Calculated properties

Q: What does HSE06 give for Fe on the Cu site (FeCu) in cuprous oxide (space group Pn-3m) (remark: this method missed its lab check)?
A: The q_max (stable charge states) is 1 e and the lowest charge state that is stable is 0.00 e.

Q: What does transition-state theory on rev-vdW-DF2//r2SCAN+rVV10 give for (benzene)(1,3-cyclohexadiene)ruthenium adsorbed on AlN(0001) with 3/4 ML NH2 and 1/4 ML NH3 on the top-layer Al atoms (surface cell area 1.00 nm²) (remark: not checked against measurements; the polar slab has an unscreened field)?
A: The log10[k_des,mol (s⁻¹)] at 150 °C is 12.2.